Simulation summary

CsCdTlP₂ (space group C2/m, #12) / DFT-r2SCAN / average electron effective mass 0.16 m0